r2SCAN meta-GGA gives the AlZn2CaSi(010) surface in Imm2 (12.3 Å film) a surface energy of 1.0 J/m².
HSE06 hybrid DFT gives the (010) surface of Sr2ZnPBi in P21/m (8.9 Å film) a calculated smallest direct gap of 1.317 eV.
r2SCAN meta-GGA predicts that the SnCd4Se5(110) surface in I4/mmm (11.4 Å film) has a surface energy of 0.3 J/m².
rev-vdW-DF2 gives a neutral Zr-on-Pt antisite (site 2 of 4) in ZrTi3Pt4Si4 in Pm (24-atom cell) a density of states within about 0.4 eV of the Fermi level of 0.539 states/eV per atom.
r²SCAN+D3(BJ)-ATM gives Al substituting for Cd (site 5 of 7) in Cd7STe6 in R3m (1 in 21) a substitution energy of 0.6 eV.
r2SCAN meta-GGA predicts that NbRu2Fe in Fm-3m has a density of states within about 0.4 eV of the Fermi level of 0.432 states/eV per atom, a spin polarisation near the Fermi level of -31.30 % and a largest spin moment on one atom of 3.419 μB.
SevenNet-0 (machine-learned potential) gives NaBGeO4 in I-4 a bulk modulus of 82 GPa.
TM predicts that Bi3Sb3O3AsS5 in Cm (far pair) (remark: doubtful: it includes the strain energy of another functional's geometry) has an interaction energy of the pair (negative for attraction) of 1.033 eV.
r2SCAN meta-GGA predicts that V5Re6Si in Cmmm has a lattice constant a of 4.265 Å, a lattice constant b of 12.79 Å, a lattice constant c of 6.023 Å, a density of 14.15 g/cm³, a mean distance to the nearest neighbour of 2.599 Å and a mean distance from V to its 8 nearest neighbours of 2.609 Å.
DFT (PBEsol) gives a (110) film of Sr2AuBi (about 8 Å thick, with Sb for the outermost Bi) a mean distance to the nearest neighbour of 3.281 Å, a height between the outermost atoms of 5.646 Å and a distance from a replaced site to the nearest atom of the rest of the film of 3.370 Å.
PET-OMat-S (machine-learned potential) predicts that the NiPuC2(010) surface in Amm2 (4.5 Å film) has a surface energy of 1.8 J/m².
r2SCAN meta-GGA predicts that O substituting for N (site 3 of 8) in TaNbN2 in P3m1 (3.12% O) has a lattice constant a of 2.957 Å, a lattice constant c of 22.48 Å, a mean distance from the doped site to its 6 nearest neighbours of 2.250 Å and a change in volume per atom of 0.174 %.
HSEsol predicts that a neutral Al interstitial in SrMgAl3 in I-4m2 (45-atom cell) has a density of states within about 0.4 eV of the Fermi level of 0.266 states/eV per atom.
PET-OMAD-S (machine-learned potential) gives the (10-10) surface of MgCd2Se3 in P-3m1 (13.7 Å film) a surface energy of 0.6 J/m².
mBEEF gives CuPdAu10 in C2/m (remark: doubtful: it includes the strain energy of another functional's geometry) a formation energy of -0.1 eV per atom.
TM gives Hg8Cd2S5Se5 in Cm (remark: doubtful: it includes the strain energy of another functional's geometry) a formation energy of -0.2 eV per atom.